DFT results

* InGa2Al2Sb5 [Imm2]: MACE-MPA-0 (machine-learned potential) shear modulus (Hill average) 23.72 GPa, Young's modulus (Hill average) 61.22 GPa